Computed values

We ran r²SCAN on silica (space group Ama2, no. 40) and found that its Γ-point frequency of the computational cell's topmost phonon branch is 1211 cm^-1.
We ran GGA-PBEsol on Au$_2$InAsSe$_4$ (space group P1, no. 1) and found that its m$_h$* (harmonic average over directions) is 0.618 m0.
When PdSrO$_3$ (space group P6$_3$mc, no. 186) is calculated with GGA-PBEsol, the lowest Γ-point phonon frequency excluding acoustic modes (imaginary reported as negative) is -119.5 cm^-1, the relative permittivity ε$_r$ (electronic contribution, averaged over directions) is 5.673 and the directionally averaged long-wavelength refractive index is 2.382.
We ran SG4 on Al$_5$Pt (space group I4/mcm, no. 140) and found that its theoretical band gap is 0.00 eV.
When Zn$_3$Cu$_2$Mg (space group Cmmm, no. 65) is calculated with WC, the density of electronic states g(E) within roughly 0.4 eV on either side of the Fermi level is 0.286 states/eV per atom.
When ScLuCsF$_7$ (space group Amm2, no. 38) is calculated with GGA-PBEsol, the V/N is 15.7 Å³ per atom.
When AlGaB$_2$N$_4$ (space group Pm, no. 6) is calculated with RPA@r2SCAN, the ΔE$_f$ is -0.94 eV per atom.
When BaCu2GeSe4 (space group I222) is calculated with rev-vdW-DF2, the bulk elastic modulus is 31 GPa.
We ran GGA-PBEsol on Au$_2$Co$_2$Mo (space group P$\bar{3}$m1, no. 164) and found that its ΔE$_f$ is 0.24 eV per atom.
When Ga$_2$InAs$_3$ (space group C222, no. 21) is calculated with AM05 (remark: doubtful: it includes the strain energy of another functional's geometry), the ΔE$_f$ is -0.27 eV per atom.
We ran DFT-LDA on Ir$_6$MoV (space group Fm$\bar{3}$m, no. 225) and found that its V/N is 13.7 Å³ per atom.
We ran HSE on Ga$_2$In$_2$PAs$_3$ (space group Fmm2, no. 42) and found that its theoretical density is 5.205 g/cm^3, its average nearest-neighbor distance ⟨d$_{NN}$⟩ is 2.471 angstrom, its unit cell dimension a is 8.228 angstrom, its b-axis lattice constant is 8.252 angstrom, its c lattice constant is 11.74 angstrom and its mean Ga–neighbor distance (4 nearest neighbors) is 2.465 angstrom.
We ran MS2 on GaSeI (space group C2/m, no. 12) (remark: doubtful: it includes the strain energy of another functional's geometry) and found that its ΔE$_f$ is -0.61 eV per atom.
When AlB2-type ZrB2 (space group P6/mmm) (+3% shear strain between [0001] and [1-100]) is calculated with HSE, the theoretical band gap is 0.00 eV.
When In$_4$PN$_2$Sb (space group P$\bar{4}$m2, no. 115) is calculated with MACE-MPA-0 (machine-learned potential), the ΔE$_f$ is 0.11 eV per atom.
We ran r2SCAN+D3(BJ) on In3GaSe3S (space group R3m) (at 2 GPa) and found that its theoretical smallest valence-to-conduction band gap at the same k-point is 0.914 eV.